Calculated properties

tetragonal Ta3W5(110) surface [P4/mmm], 6.8 Å thick
functional: HSE06
WF: 4.9 eV

hexagonal Ag3Cu(11-20) surface [P-6m2], 8.4 Å thick
functional: HSE06
WF: 4.0 eV

Ca3Mg2Al, (110) thin film, thickness ~11 Å, La replacing the outermost Ca atoms
functional: HSE06
WF: 3.1 eV

In2S3, Br substituting for S (site 3 of 3) in a sheet, 1 in 12
functional: PBEsol
remark: doubtful
WF: 4.3 eV

Hf3PtS8, neutral Hf-site vacancy (V_Hf) (site 1 of 2) in a sheet, supercell size: 36 atoms
functional: r²SCAN
WF: 6.6 eV

hexagonal Ba2Au6Ge3(10-10) surface [P-62m], 6.8 Å thick
functional: r²SCAN
WF: 3.0 eV

YIrBi [P-62m], (10-10) surface, 19.7 Å film
functional: PBEsol
WF: 3.3 eV

tetragonal Y2Pd2In(100) surface [P4/mbm], 7.7 Å thick
functional: MS-B86bl
WF: 3.0 eV

B2 LiTl(110) surface, 21.7 Å thick
functional: LDA
WF: 3.8 eV

tetragonal MgHf2In3(110) surface [P4/mmm], 8.8 Å thick
functional: vdW-DF3-opt1
WF: 4.1 eV

orthorhombic TaVB3(001) surface [Cmcm], 6.1 Å thick
functional: HSE06
WF: 4.7 eV

orthorhombic LaGa4Al(110) surface [Cmcm], 8.6 Å thick
functional: r2SCAN+SOC
WF: 3.3 eV

rhombohedral TaVMoC2(11-20) surface [R3m], 6.0 Å thick
functional: r2SCAN+SOC
WF: 3.9 eV

tetragonal YCoSi(100) surface [P4/nmm], 9.8 Å thick
functional: r²SCAN
WF: 3.3 eV

orthorhombic NbNiGe(100) surface [Pnma], 12.5 Å thick
functional: r²SCAN
WF: 4.8 eV

tetragonal Sr4Ag(001) surface [I4/m], 4.0 Å thick
functional: rev-vdW-DF2
WF: 2.7 eV

monoclinic Ru2Co3Ni2(010) surface [Cm], 8.9 Å thick
functional: r²SCAN
remark: doubtful
WF: 4.6 eV

tin, (110) thin film, thickness ~8 Å, Si replacing the outermost Sn atoms
functional: r²SCAN
WF: 4.1 eV

rhombohedral Sc4RhAu2Ag(11-20) surface [R-3m], 11.8 Å thick
functional: HSE06
WF: 3.6 eV

orthorhombic Pt4Pd5Zn(110) surface [Pmmm], 9.0 Å thick
functional: HSE06
WF: 5.3 eV

tetragonal TiCuSn4(101) surface [P4/mcc], 8.4 Å thick
functional: HSE06
WF: 4.2 eV

tetragonal Hf2TiNi(110) surface [P4/mmm], 4.4 Å thick
functional: r2SCAN+rVV10
WF: 4.0 eV

tetragonal Ni7Ge2Si(100) surface [I4/mmm], 3.6 Å thick
functional: r2SCAN+rVV10
WF: 4.8 eV

hexagonal Fe2Mo(10-10) surface [P6_3/mmc], 12.0 Å thick
functional: r²SCAN
remark: doubtful
WF: 4.3 eV